Calculated properties

Crystal  Symmetry  Case  Functional  Result
indium gallium aluminum oxide InGaAl₂O₆  R3, no. 146  [112̄0] axis strained uniaxially by +3%  SevenNet-0+D3(BJ) (machine-learned potential)  ΔE vs. the undeformed cell 7.275 meV atom⁻¹; uniaxial stress (+ tensile, − compressive) 7.967 GPa
Cd₃MgS₃Se  P3m1, no. 156  -  DFT-PBE  calculated minimum direct band gap 0.996 eV
copper selenide Cu₃Se₂  P4̄2₁m, no. 113  +2.25% biaxial (001) strain at constant perpendicular cell length  DFT-PBEsol  calculated energy band gap 0.00 eV
CoNiGe₂Si₂  R3̄m, no. 166  shear strain of +2.25% between the [11̄00] and [0001] directions  DFT-PBEsol  mean density of states in a window of roughly ±0.2 eV centred on EF 0.207 states/eV per atom; ΔE vs. the undeformed cell 1.132 meV atom⁻¹; shear component of the stress tensor 1.212 GPa
AlBN₂  P3m1, no. 156  -  DFT-PBEsol  calculated density 3.326 g/cm^3; ⟨dNN⟩ 1.641 Å; lattice constant a 2.851 Å; c-axis lattice parameter 4.669 Å; mean bond length between the Al site and its 4 nearest neighbours 1.824 Å
Sn3GeSi2N8  Pm  -  DFT (LDA)  calculated energy band gap 1.21 eV
lanthanum iron vanadium oxide La₂FeVO₆  P4/mmm, no. 123  -  DFT-PBEsol  total magnetic moment per atom 0.34 μB/atom
Hf3Si2  P4/mbm  -  DFT (LDA)  volume 17.2 Å³ per atom